Simulation summary

Crystal; Space group; Case; Method; Remark; Result
ScIn₃O₆; R3, no. 146; under biaxial strain of +0.8% in the (0001) plane; PBE; -; "strain energy per atom 1.464 meV atom⁻¹; avg. in-plane stress (+ = tension) 2.396 GPa"
Ba2Cd2BiAsF2; P4mm; -1% biaxial strain in the (001) plane; PET-MAD-S 1.6+D3(BJ) (machine-learned potential); -; "strain energy per atom 1.069 meV atom⁻¹; avg. in-plane stress (+ = tension) -0.724 GPa"
HfZr₂TiO₈; I-4, no. 82; (001) biaxial strain, ε∥ = +3%, ε⊥ = 0; PBEsol; -; "strain energy per atom 32.08 meV atom⁻¹; avg. in-plane stress (+ = tension) 15.19 GPa"
MoAl₁₂; Im-3, no. 204; under uniaxial strain of -2% in the [111] direction; SevenNet-0 (machine-learned potential); -; "strain energy per atom 1.145 meV atom⁻¹; uniaxial normal stress (compression negative) -1.067 GPa"
WMoSTe3; P3m1; +1.2% shear strain between [11-20] and [0001]; rVV10; -; "strain energy per atom 0.168 meV atom⁻¹; shear stress σs 0.185 GPa"
CoFe; R-3m; +1.5% uniaxial strain along [0001], other dimensions held; MEAM (force field); -; "strain energy per atom 10.48 meV atom⁻¹; uniaxial normal stress (compression negative) 12.54 GPa"
corundum-type indium oxide; -; under biaxial strain of -1% in the (0001) plane; PBE; -; "strain energy per atom 2.594 meV atom⁻¹; avg. in-plane stress (+ = tension) -2.953 GPa"
Fe₂Co₂BC; Pm, no. 6; uniaxially strained by +3% along [100], zero transverse strain; PBEsol; doubtful; strain energy per atom 8.495 meV atom⁻¹
In₃P₂As; I-4m2, no. 119; under biaxial strain of +1.6% in the (100) plane; PET-OMat-S (machine-learned potential); -; "strain energy per atom 4.840 meV atom⁻¹; avg. in-plane stress (+ = tension) 1.731 GPa"
calcium sulfate; F-43m, no. 216; under uniaxial strain of +1% in the [111] direction; PBE; -; "strain energy per atom 0.136 meV atom⁻¹; uniaxial normal stress (compression negative) 0.252 GPa"
Cd₆HgTe₇; R3m, no. 160; under uniaxial strain of +1.5% in the [0001] direction; RPBE; -; "strain energy per atom 0.969 meV atom⁻¹; uniaxial normal stress (compression negative) 0.589 GPa"
zinc selenide; R3m, no. 160; under biaxial strain of +1.5% in the (0001) plane; MACE-MPA-0 (machine-learned potential); -; "strain energy per atom 3.910 meV atom⁻¹; avg. in-plane stress (+ = tension) 1.717 GPa"
AlPN₂; -; atomically thin sheet, under an in-plane biaxial strain of +0.8%; PET-OMat-S+D3(BJ) (machine-learned potential); -; "strain energy per atom 2.284 meV atom⁻¹; mean normal membrane stress (tension positive) 2.417 N/m"
MnZn3; P4/mmm; -0.8% biaxial strain in the (001) plane; PET-OMat-S (machine-learned potential); doubtful; "strain energy per atom 1.019 meV atom⁻¹; avg. in-plane stress (+ = tension) -1.593 GPa"
Al₂PAs; R3m, no. 160; under biaxial strain of +1.2% in the (0001) plane; PET-OMat-S (machine-learned potential); -; "strain energy per atom 3.272 meV atom⁻¹; avg. in-plane stress (+ = tension) 1.926 GPa"
GaAlAsSb; Pmm2, no. 25; under uniaxial strain of +1% in the [100] direction; MACE-MPA-0 (machine-learned potential); -; "strain energy per atom 0.659 meV atom⁻¹; uniaxial normal stress (compression negative) 0.787 GPa"
Sb₄Se₃Te₃; -; atomically thin sheet, +2.25% uniaxial strain along the shortest lattice vector, other dimensions fixed; PET-OMat-S (machine-learned potential); -; "strain energy per atom 2.713 meV atom⁻¹; 2D uniaxial stress σ (positive in tension) 1.199 N/m"
ScLuO₃; P3m1, no. 156; under biaxial strain of +0.8% in the (0001) plane; LDA; -; "strain energy per atom 1.424 meV atom⁻¹; avg. in-plane stress (+ = tension) 2.531 GPa"
Co₄GeSi₃; R3, no. 146; (0001) biaxial strain, ε∥ = +1%, ε⊥ = 0; PBEsol; -; "strain energy per atom 3.459 meV atom⁻¹; avg. in-plane stress (+ = tension) 5.004 GPa"
GaAlNAs; P3m1, no. 156; under uniaxial strain of +1.5% in the [0001] direction; PET-OMat-S (machine-learned potential); -; "strain energy per atom 1.368 meV atom⁻¹; uniaxial normal stress (compression negative) 1.840 GPa"
Sb₄Se₃S₃; Pmn2₁, no. 31; under biaxial strain of -1.6% in the (010) plane; PET-MAD-S 1.6+D3(BJ) (machine-learned potential); -; "strain energy per atom 2.794 meV atom⁻¹; avg. in-plane stress (+ = tension) -1.056 GPa"
Sn5O6; P21/c; -2% uniaxial strain along [001]; PBE+D3(BJ); -; "strain energy per atom 1.466 meV atom⁻¹; uniaxial normal stress (compression negative) -1.240 GPa"
MnFeNi₆; P4/mmm, no. 123; under biaxial strain of +0.5% in the (100) plane; MACE-MPA-0 (machine-learned potential); -; "strain energy per atom 0.480 meV atom⁻¹; avg. in-plane stress (+ = tension) 1.343 GPa"
InAlSb2; Cm; -2% uniaxial strain along [001]; MACE-MPA-0 (machine-learned potential); -; "strain energy per atom 2.030 meV atom⁻¹; uniaxial normal stress (compression negative) -0.975 GPa"